First-principles data

Fe2RhAu (space group I4/mmm)
functional: PET-OMat-S (machine-learned potential)
lowest optical phonon at the zone centre (negative if imaginary): 102.4 cm⁻¹

K2SrCdBi2 (space group P-4m2)
functional: B1WC
calculated band gap: 0.81 eV

ZrAg5 (space group P4/mmm)
functional: EAM (force field)
volume: 18.2 Å³ per atom

NaSr3Sb2H (space group Immm), (100) surface, 4.7 Å film
functional: DFT-r2SCAN
ionization energy: 2.62 eV

Al6As5Sb (space group R3), neutral Al vacancy (V_{Al}) (site 4 of 4), 48-atom host supercell
functional: r2SCAN-L
calculated widest gap near the Fermi level: 1.606 eV
calculated gap between filled and empty levels: 0.000 eV

Hf4C2SiGe(11-20) surface (space group P-6m2), d_slab = 8.1 Å
functional: r2SCAN+D3(BJ)
surface energy: 2.55 J/m²

NbMo2Pt (space group P42/mmc), neutral Nb vacancy (V_{Nb}), relative to the pure elements, supercell of 32 atoms
functional: DFT-PBEsol
formation energy: 2.28 eV

Pt4Zn3Ga (space group I4/mmm)
functional: PET-OMat-S (machine-learned potential)
shear modulus (Hill average): 62.54 GPa
Young's modulus (Hill average): 167.5 GPa
elastic constant C11: 242.7 GPa
elastic constant C12: 148.6 GPa
elastic constant C13: 138.6 GPa
elastic constant C33: 226.8 GPa